SevenNet-l3i5 (machine-learned potential) gives Zn3CdGa2N2O4 [P1, #1] a volume per atom of 12.9 Å3/atom.